First-principles data

bis(N,N'-diisopropylacetamidinato)cobalt adsorbed on hydroxylated α-Al2O3(0001), with 15.3 bridging OH per nm² (coverage 0.73 per nm², intact) was studied in RPBE-D3//r2SCAN+rVV10 (remark: not checked against measurements), where its E_slab+ads − E_slab − E_ads,free equals -1.29 eV.

SiBr4 adsorbed on TiN(111), with a full layer of NH in the places of the next N (coverage 1.08 per nm², intact) was studied in rev-vdW-DF2 (remark: not checked against measurements; an idealized termination), where its E_slab+ads − E_slab − E_ads,free equals -0.46 eV.

Within rev-vdW-DF2, NH3 on Br/Mo(110) at an Br precoverage of 3.6 atoms/nm² (simulation cell of 1.12 nm² in the surface plane) (remark: this method missed its lab check on clean surfaces) is found to have a chemisorption or physisorption energy (negative if bound) of -1.09 eV and a ΔΔE_ads vs. clean surface (positive = weaker binding) of 0.03 eV.

SiH2(NEt2)2 adsorbed on dried amorphous SiO2, with strained, exposed Si and 1.4 free OH per nm² (coverage 0.69 per nm², intact) was studied in r2SCAN+rVV10 (remark: this method missed its lab check; one small patch, and a learned potential made the glass; the surface is metastable, as it has a lower form; at best metastable, as a reacted form is lower in r2SCAN+rVV10), where its E_slab+ads − E_slab − E_ads,free equals -1.81 eV.

Ir(acac)(CO)2/Ir(111) (acac: acetylacetonate) was studied in RPBE//rev-vdW-DF2 (remark: the same calculation in rev-vdW-DF2 missed its lab check), where its chemisorption or physisorption energy (negative if bound) equals -0.96 eV and its E_f (vs. Ir(s), CH4(g), H2O(g), H2(g)) equals 9.41 eV.

CF3 on a (2×2)-O overlayer at hcp hollows on Ru(0001), θ_O = 1/4 ML (molecular adsorption, coverage 0.99 nm⁻²) was studied in r2SCAN+rVV10 (remark: not checked against measurements), where its E_slab+ads − E_slab − E_ads,free equals -2.28 eV.

atomic N adsorbed on hydroxylated anatase TiO2(001), with 4.7 terminal OH per nm² (0.78/nm² coverage) was studied in rev-vdW-DF2//r2SCAN+rVV10 (remark: not checked against measurements; the real surface's reconstruction is left out; at best metastable, as a reacted form is lower in r2SCAN+rVV10; a bond of the surface opens), where its E_slab+ads − E_slab − E_ads,free equals -1.80 eV and its adsorption energy relative to ½ N2 equals 3.36 eV.

Within rev-vdW-DF2, MeNH2 adsorbed on bare RuAl(110) (molecular adsorption, coverage 1.00 nm⁻²) (remark: the same calculation in r2SCAN+rVV10 missed its lab check) is found to have an E_slab+ads − E_slab − E_ads,free of -1.24 eV.

Rh(CH2CHCH2)3 on H/Rh(111) at an H precoverage of 12.7 atoms/nm² (simulation cell of 1.57 nm² in the surface plane) was studied in r2SCAN+rVV10//rev-vdW-DF2 (remark: the same calculation in rev-vdW-DF2 missed its lab check on clean surfaces; the slab's lower magnetic state isn't used), where its chemisorption or physisorption energy (negative if bound) equals -1.47 eV.

Within HSE06-D3//r2SCAN+rVV10, SiF2(ads) on surface-fluorinated monoclinic-phase HfO2(-111) with 18.3 F per 100 Å² (molecular adsorption, coverage 0.76 nm⁻²) (remark: not checked against measurements; the surface is metastable, as it has a lower form; a bond of the surface opens) is found to have an E_slab+ads − E_slab − E_ads,free of -0.98 eV.

SiH(NMe2)3 adsorbed on fluorinated wurtzite ZnO(10-10), with 11.9 F per nm² (molecular adsorption, coverage 0.75 nm⁻²) was studied in r2SCAN+rVV10 (remark: not checked against measurements; the surface is metastable, as it has a lower form; a bond of the surface opens), where its E_slab+ads − E_slab − E_ads,free equals -1.60 eV.

pyridine adsorbed on Si(111), with one H on each top Si atom (molecular adsorption, coverage 0.87 nm⁻²) was studied in RPA@PBEsol//r2SCAN+rVV10 (remark: not checked against measurements), where its E_slab+ads − E_slab − E_ads,free equals -0.26 eV.

ZnEt2 adsorbed on amorphous InGaZnO4 with 6.9 OH per nm² (coverage 0.43 per nm², intact) was studied in RPBE-D3//r2SCAN+rVV10 (remark: not checked against measurements; one small patch, and a learned potential made the glass; the surface is metastable, as it has a lower form), where its E_slab+ads − E_slab − E_ads,free equals -1.01 eV.

H2 adsorbed on bare TiSi2(001), Strukturbericht type C54 (molecular adsorption, coverage 0.64 nm⁻²) was studied in r2SCAN+rVV10 (remark: not checked against measurements; the thin slab distorts; the surface is metastable, as it has a lower form), where its E_slab+ads − E_slab − E_ads,free equals -0.43 eV.

Within r2SCAN+rVV10, CoCp2 adsorbed on hydroxylated rutile SnO2(110), with 4.7 terminal OH and 4.7 bridging OH per nm² (molecular adsorption, coverage 0.78 nm⁻²) (remark: not checked against measurements; a self-trapped state could be lower; the gap nearly closes, so it's sensitive to the cell and method; depends on the slab's thickness) is found to have an E_slab+ads − E_slab − E_ads,free of -1.25 eV.

Within r2SCAN+rVV10, W(CO)6 adsorbed on amorphous Si3N4 with 4.3 NH2 and 4.3 NH per nm² (coverage 0.86 per nm², intact) (remark: not checked against measurements; one small patch, and a learned potential made the glass; the surface is metastable, as it has a lower form; at best metastable, as a reacted form is lower in r2SCAN+rVV10) is found to have an E_slab+ads − E_slab − E_ads,free of -0.58 eV.

H2O2 on 4H-SiC(0001) terminated by one OH group per surface Si atom (molecular adsorption, coverage 1.02 nm⁻²) was studied in ωB97M-V//r2SCAN+rVV10 (remark: not checked against measurements; an idealized termination), where its E_slab+ads − E_slab − E_ads,free equals -0.48 eV.

MoO2Cl2 on hydroxylated β-Ga2O3(010) with 5.8 nm⁻² terminal and 5.8 nm⁻² bridging OH (molecular adsorption, coverage 0.73 nm⁻²) was studied in HSE06-D3//r2SCAN+rVV10 (remark: not checked against measurements), where its E_slab+ads − E_slab − E_ads,free equals -1.70 eV.

N2H4/W(110), clean surface (molecular adsorption, coverage 0.88 nm⁻²) was studied in rev-vdW-DF2 (remark: the same calculation in r2SCAN+rVV10 missed its lab check), where its E_slab+ads − E_slab − E_ads,free equals -1.85 eV.

AlCl3 adsorbed on Co(0001) bearing a monolayer H overlayer in fcc hollows (molecular adsorption, coverage 1.19 nm⁻²) was studied in r2SCAN+rVV10 (remark: not checked against measurements; counts from the monomer, though the vapour can be largely dimers), where its E_slab+ads − E_slab − E_ads,free equals -0.70 eV.

Within RPBE//rev-vdW-DF2, the SiH3Cl adsorbate on a tetragonal MoSi2(112) slab with Si termination and a pre-existing O adlayer of 12.1 atoms nm⁻² (simulation cell of 1.24 nm² in the surface plane) (remark: the same calculation in rev-vdW-DF2 missed its lab check on clean surfaces; the surface itself rearranges; the layer has a lower arrangement that the search missed; may include a further rebuilding of the surface) is found to have a chemisorption or physisorption energy (negative if bound) of 0.08 eV.

Within RPBE//rev-vdW-DF2, SiH4* on the Ni-terminated δ-Ni2Si(100) surface (axes b < a < c) (remark: the same calculation in rev-vdW-DF2 missed its lab check) is found to have a chemisorption or physisorption energy (negative if bound) of -1.10 eV.

SiHMe3 adsorbed on bare CoSi2(111), ending in a Si-Co-Si trilayer (molecular adsorption, coverage 0.91 nm⁻²) was studied in rev-vdW-DF2 (remark: not checked against measurements; at best metastable, as a reacted form is lower in r2SCAN+rVV10), where its E_slab+ads − E_slab − E_ads,free equals -0.43 eV.

Within rev-vdW-DF2, SiCl4 adsorbed on bare NiSi(010), in the setting Pnma, whose b is the shortest axis (coverage 0.89 per nm², intact) (remark: not checked against measurements; may include a relaxation of the slab itself; the thin slab distorts; the surface is metastable, as it has a lower form; at best metastable, as a reacted form is lower in r2SCAN+rVV10) is found to have an E_slab+ads − E_slab − E_ads,free of -1.22 eV.

Within RPBE//rev-vdW-DF2, Co(acac)2 adsorbed on Al/Co-terminated CoAl(110) precovered with 5.0 CH3 per nm² (1.6 nm² cell, acac: acetylacetonate) (remark: the same calculation in rev-vdW-DF2 missed its lab check on clean surfaces) is found to have a chemisorption or physisorption energy (negative if bound) of 0.42 eV.